Calculations on an N dangling bond (backed by three Ga) with added H near the interface of Si3N4 on the polar faces of Al0.25Ga0.75N (1.0 Å into the Al0.25Ga0.75N from interface 2, the N face, (000-1), of Al0.25Ga0.75N against Si3N4) with DFT-r2SCAN (remark: one site in one model; a lower structure may be missing; not checked against measurements) yield a binding energy (positive if bound) relative to interstitial H 5.8 Å into the Al0.25Ga0.75N (Fermi level at the VBM of Al0.25Ga0.75N) of 1.16 eV, a binding energy (positive if bound) relative to interstitial H 5.8 Å into the Al0.25Ga0.75N (Fermi level at mid-gap of Al0.25Ga0.75N) of 2.29 eV and a binding energy (positive if bound) relative to interstitial H 5.8 Å into the Al0.25Ga0.75N (Fermi level at the CBM of Al0.25Ga0.75N) of 1.77 eV.